Calculated properties

With rev-vdW-DF2, we obtain for the band of the O-H stretch of weakly hydrogen-bonded OH bonded to Si (the 3rd highest in wavenumber of 3 such; one mode per cell) at the reacting site after the step Hf-O-H* + HfCl4 → Hf-O-HfCl3* + HCl (earlier: HfCl4 binds at O-H and loses Cl as HCl, then H2O replaces the grafted group's Cl with OH, releasing HCl (three times)) on SiO2(101) (α-cristobalite, 4.9 single silanols/nm²) (1.6 nm² surface cell) (remark: not checked against measurements; the product may have lower forms) an IR intensity per cell with the field normal to the surface of 170 km/mol.

Calculations on the band of the antisymmetric deformation of CH3 bonded to Si (4 modes per cell) at the reacting site before the step O-H* + O-SiMe2(NMe2)* → (O)2SiMe2* + HNMe2 (earlier: SiMe2(NMe2)2 binds at O-H and loses NMe2 as HNMe2) on a-InGaZnO4 surface at a coverage of 6.9 OH/nm² (1.2 nm² surface cell) with DFT (PBEsol) (remark: not checked against measurements; one small patch, and a learned potential made the glass; rough, from few k-points) yield an infrared intensity per cell, sum of the two in-plane polarizations of 26 km/mol.

Calculations on the band of the symmetric N-H stretch of NH2 bonded to two Mo (one mode per cell) at the reacting site after the step NH3 → NH2* + H* (NH3 dissociates at a bond to H) on adsorbate-free Mo(110) (1.1 nm² surface cell) with r2SCAN+rVV10 (remark: not checked against measurements; the product may have lower forms) yield an IR intensity per cell with the field normal to the surface of 1.7 km/mol.

With DFT (PBEsol), we obtain for the band of the symmetric Si-C stretch of CH3 bonded to Si (mixed with the symmetric Si-O stretch of O bonded to two Si; one mode per cell) at the reacting site after the step O-H* + SiMe3(NMe2) → O-SiMe3* + HNMe2 on Si(100)-(2×1), with one OH and one H on each dimer, and every OH on the same side of the row (1.2 nm² cell) (remark: not checked against measurements; the product may have lower forms; rough, from few k-points) an infrared intensity per cell, sum of the two in-plane polarizations of 2.8 km/mol.

Calculations on the band of the rock of CH3 bonded to Si (mixed with the antisymmetric Si-C stretch of CH3 bonded to Si; the 2nd highest in wavenumber of 3 such; 2 modes per cell) at the reacting site after the step SiMe3(NMe2) → SiMe3* + NMe2* on (2×2)-O/Ru(0001), 0.25 ML in hcp hollow sites (1.0 nm² surface cell) with rev-vdW-DF2 (remark: not checked against measurements; the product may have lower forms) yield an IR intensity per cell with the field normal to the surface of 0.3 km/mol.

Calculations on the band of the Si-O stretch of OH bonded to Si (2 modes per cell) at the reacting site before the step O-H* + SiMe3(NMe2) → O-SiMe3* + HNMe2 on β-Si3N4(0001) surface terminated with 6.0 OH and 6.0 NH per nm² (1.5 nm² surface cell) with DFT (PBEsol) (remark: not checked against measurements; rough, from few k-points) yield an infrared intensity per cell, sum of the two in-plane polarizations of 320 km/mol.

Calculations on the band of the bend of OH bonded to two Hf (the 4th highest in wavenumber of 5 such; one mode per cell) at the reacting site before the step O-H* + RuCp2 → O-Ru(C5H5)* + CpH on HfO2(-111) (monoclinic, hydroxylated, terminal OH 2.3/nm², bridging OH 2.3/nm²) (1.3 nm² surface cell) with rev-vdW-DF2 (remark: not checked against measurements) yield an IR intensity per cell with the field normal to the surface of 61 km/mol.

Calculations on the band of the symmetric C-H stretch of CH3 bonded to In (2 modes per cell) at the reacting site after the step InMe3 → InMe2* + Me* on bare Rh(111) (1.0 nm² cell) with rev-vdW-DF2 (remark: not checked against measurements; the product may have lower forms) yield an IR intensity per cell with the field normal to the surface of 11 km/mol.